Compound, Space group, Case, Theory, Remark, Result
niobium gallium carbide MAX phase, -, "As at the Ga position, 1 in 8", DFT (LDA), doubtful: it includes the strain energy of another functional's geometry, substitution energy -0.07 eV
CaTi2O4, "Cmcm, No. 63", "Sr at the Ca position, 1 in 6", DFT-r2SCAN, -, substitution energy 0.68 eV
BeCdZn2S4, "R3m, No. 160", "neutral Cu in an interstitial position, 32-atom cell, from the pure elements", DFT-PBEsol, -, defect formation energy 2.46 eV
zinc metasilicate (ZnSiO3), "Pnc2, No. 30", "(010)-oriented surface, 14.4 Å film", DFT-PBEsol, -, electron affinity 4.02 eV